First-principles data

When SnLa₆Sb₂Te₃ in C2/m is calculated with r2SCAN+rVV10, the mean Bader charge (La) is 1.55 e, the mean Bader charge (Sn) is -1.80 e, the mean Bader charge (Sb) is -1.69 e and the mean Bader charge (Te) is -1.38 e.